Q: What does LAK give for interstitial O in a stack of monoclinic HfO2(001) between TiN(111) electrodes (0.9 Å from the electrode's outer plane at interface 1, 6.3×10¹³ per cm²) (remark: one site in one model)?
A: The electrons donated by the defect to the electrode (Bader) is -0.78 and the QTAIM atomic charge of O is -1.38 e.

Task: estimate the DFT-r2SCAN result for palladium (Pd) (Fm-3m, #225) (under (111)[1-10] shear, all other stress components relaxed) (remark: this method missed its lab check; a lower, probably false magnetic state was set aside).
Answer: ideal shear strength τ_max (first peak of true stress vs. strain) 2.17 GPa and τ_ideal/G 0.076

Q: What does HSE06 on r2SCAN+rVV10 geometries give for polar orthorhombic (Pca21) HfO2 with Te on 6.25% of the cation sites (stress-free, one quasi-random Hf30Te2O64 cell) (remark: not checked against measurements)?
A: The calculated band gap (counting any defect levels) is 4.85 eV.

Q: What does TASK on r2SCAN geometries give for P-4m2 Si3Ge with 2.5×10²⁰ Sb atoms/cm³ occupying 0.694% of the Si positions (ordered alloy, periodic array of neutral dopants, site beside 2 Si and 2 Ge, at the undoped r2SCAN lattice, site symmetry mm2, no spin-orbit coupling) (remark: not checked against measurements; another form is close in energy, and other methods may prefer it)?
A: The εF − εc for rigid undoped-host bands at matched electron concentration is 0.297 eV and the Fermi-level DOS of the undoped crystal in the rigid-band approximation (RBA) at the same electron density n is 2.2e+21 per eV per cm³.

Q: What does optB88-vdW//rev-vdW-DF2 give for BH3* → BH2* + H* on Ru(0001) already carrying 11.8 × 10¹⁴ F adatoms/cm² (periodic surface cell of 1.02 square nanometres) (remark: not checked against measurements)?
A: The reaction energy with each species adsorbed separately is 0.49 eV.

Q: What does PBE0-D3(BJ) give for gaseous RhF3?
A: The relative energy of the broken-symmetry singlet (triplet = 0) is 34.7 kJ/mol.

Q: What does r2SCAN+rVV10 give for the reaction Si-H + NH3 → Si-NH2 + H2 of one molecule with one Si-H bond in hydrogenated amorphous silicon carbon nitride (SiCN:H) with 39 at.% H (model composition Si36N22C28H54) (at one 1.5 Å bond picked for a low transition state, with the attacked Si bonded to 2 H, 1 N and 1 C, and the leaving H to 1 Si, with the molecule beside it, before it reacts) (remark: the glass is a bond-switching model)?
A: The q_Bader(attacked Si) is 2.79 e, the Bader charge on the leaving H atom is -0.67 e, the Bader effective charge of the N atom originating from the molecule is -1.19 e and the q_Bader(transferred H) is 0.40 e.

Task: estimate the ωB97M-V//r2SCAN+rVV10 result for the reaction Sn(py)* + pyridine(g) → Sn(py)2* (py = pyridine) at a top Sn atom (originally bonded to 6 F) on (001) SnF4 surface (in-plane supercell area: 1.65 nm2) (remark: not checked against measurements; a state may be metastable).
Answer: reaction energy of the ligand's uptake -0.77 eV

Task: estimate the DFT-r2SCAN result for Hf replacing Ga in zinc-blende gallium monoarsenide (F-43m, #216) (charge +1, atom: Ga with 4 As at 2.44 to 2.48 Å, 4.1 Å from the defect).
Answer: ground-state Bader charge of Ga 0.67 e and Bader charge difference Δq of Ga (defective minus pristine crystal) 0.00 e

Task: estimate the DFT-r2SCAN result for migration of the Au interstitial in quartz (silicon(IV) oxide) (P3221, #154) (path: the lowest for long-range travel along one line, charge -1) (remark: a rival form or path lies close; not checked against measurements).
Answer: migration volume ΔVm = ∂Em/∂P -5.3 Å^3, biaxial strain sensitivity of the activation energy for migration, (001) plane, tension positive 36 meV/%, (∂Em/∂ε)_min over orientations, uniaxial stress along [100], tension positive -22 meV/% and max. dE_m/dε over orientations (uniaxial stress ∥ [100], tensile ε > 0) 36 meV/%

Q: What does ωB97M-V//PBE0-D3(BJ) give for the gas-phase reaction La(NEt2)3 + NH3 → La(NH2)(NEt2)2 + HNEt2 (remark: not checked against measurements; the saddle lies below the separated products; the reactants first form a complex; the barrier from the reactants' complex may be much higher)?
A: The apparent enthalpy barrier of the single step at 298 K, relative to infinitely separated reactants is -39.3 kJ/mol, the activation Gibbs energy ΔG‡ at 298 K and 1 bar for a single step, with separated reactants as the zero of energy is 6 kJ/mol, the activation Gibbs energy ΔG‡ at 500 K and 1 bar for a single step, with separated reactants as the zero of energy is 38 kJ/mol and the activation Gibbs energy ΔG‡ at 700 K and 1 bar for a single step, with separated reactants as the zero of energy is 69 kJ/mol.

Task: estimate the B2GP-PLYP-D3(BJ)//ωB97X-D3(BJ) result for gaseous MoO2H (name: hydridodioxomolybdenum) (remark: not checked against measurements; spin-contaminated).
Answer: anion vertical detachment energy 2.93 eV